Computed values

diamond cubic Si (space group Fd-3m), Rh on Si's site by DFT-HSE06 (remark: unreliable, as a larger cell changes the relaxation energy greatly) => average phonon energy ⟨ħω⟩ for electron trapping at a defect of charge +1 35 meV